Task: estimate the HSE06@PBE result for magnesium cadmium zinc oxide (Mg<sub>2</sub>CdZnO<sub>4</sub>) (P3m1) (P3m1 order with 10% unlike pairs).
Answer: calculated band gap 2.16 eV

Q: What does r²SCAN give for a freestanding sheet of Sb<sub>2</sub>SeTe<sub>2</sub> (+1.5% uniaxial strain along a shortest lattice vector, other dimensions held)?
A: The electron band mass is 0.12 m0.

Q: What does HSEsol give for a sheet of InS (on the lattice of InSe)?
A: The calculated band gap is 2.10 eV.

Q: What does GGA-PBEsol give for ZrS2 (P21/c) (remark: doubtful: it includes the strain energy of another functional's geometry)?
A: The relative total energy (Fm-3m phase taken as zero) is -222.2 meV/atom.